Calculations on Si diffusion along the Σ11 (332)[1-10] symmetric tilt grain boundary in bcc Mo with DFT (r2SCAN) (remark: this method missed its lab check) yield a migration energy of the substitutional silicon–molybdenum vacancy complex along [1-10] of 2.00 eV, a migration energy of the substitutional silicon–molybdenum vacancy complex along [11-3] of 1.77 eV, a migration energy of the Si interstitial or interstitialcy along [1-10] of 2.41 eV and a migration energy of the Si interstitial or interstitialcy along [11-3] of 2.04 eV.